Computed values

crystal & symmetry & system & method & remark & result \\
\hline
Y2SiTe & P4/mmm & - & HSEsol & - & atomic volume 26 A^3/atom \\
rhenium telluride ReTe2 & P63/mmc & - & r²SCAN & - & density of states within about 0.2 eV of the Fermi energy 0.696 states/eV per atom \\
ZnAlBO4 & I-4 & -1.6% biaxial strain in the (001) plane & GGA-PBEsol & - & atomic volume 10 A^3/atom \\
HfNb3S6 & R-3 & - & HSE & - & computed VBM–CBM gap 1.1 eV \\
In2Ga2AsP3 & R3m & at 2 GPa & SOGGA & - & atomic volume 23 A^3/atom \\
Na2PbGeBr6 & R3 & at 3 GPa & r²SCAN & - & lowest zone-centre optic mode frequency (negative when imaginary) 42.11 cm^-1; relative permittivity ε_r (electronic contribution, averaged over directions) 4.635; isotropically averaged refractive index n(λ → ∞) 2.153 \\
intermetallic BaMgAg2Ga & Imm2 & - & GGA-PBEsol & - & lowest zone-centre optic mode frequency (negative when imaginary) 70.11 cm^-1; λ_ep 0.569; electronic mean free path ℓ at 300 K 4.654 nm \\
NbOI2 & C2/m & - & r2SCAN+D3(BJ) & doubtful & hole effective mass m_h* harmonically averaged over directions 1.713 m_e \\
YClIBr & C2 & - & rVV10 & - & compression modulus 11 GPa \\
intermetallic Pd3In & Pm-3m & +2% uniaxial strain along [001], other dimensions held & HSE & - & density of states within about 0.2 eV of the Fermi energy 0.463 states/eV per atom; Fermi velocity averaged over the Fermi surface 5.491 10⁵ m/s; energy relative to the unstrained structure 3.185 meV per atom; σ_uniaxial (tensile > 0) 3.136 GPa \\
MgHgZnSSe2 & Cc & - & TPSSh & - & formation energy referenced to the Imm2 phases of Mg2ZnSSe2 and Hg2ZnSSe2 1.194 meV per atom \\
SnZnS2 & P3m1 & - & GGA-PBEsol & - & lowest zone-centre optic mode frequency (negative when imaginary) 56.02 cm^-1 \\
intermetallic Ti4CoCu3 & P4mm & - & GGA-PBEsol & - & compression modulus 152 GPa \\
ordered GaTe0.5S0.5 & R3m & at 4 GPa & HSE06+D3(BJ) & - & atomic volume 23 A^3/atom \\
Al3GaN3P & Cm & - & HSE & - & computed VBM–CBM gap 1.1 eV \\
KLiGeCl6 & F-43m & - & GGA-PBEsol & doubtful & hole effective mass m_h* harmonically averaged over directions 1.246 m_e \\